With revPBE, we obtain for YHf2Zr (Pmm2, #25) (uniaxially strained by +3.6% along [001]) a volume per atom of 25.6 Å³ per atom.
With r²SCAN+D3(BJ), we obtain for InGa2Al2As5 (Cm, #8) (-1% (001) biaxial strain) a conduction-band effective mass of 0.09 m_e.
With PBEsol, we obtain for an isolated sheet of stannous selenide (SnSe) an ionisation energy of 4.11 eV.
With PBE+D3(BJ), we obtain for SnSSe (P63mc, #186) (+1.6% (0001) biaxial strain) (remark: doubtful) an average ε∞ of 10.86.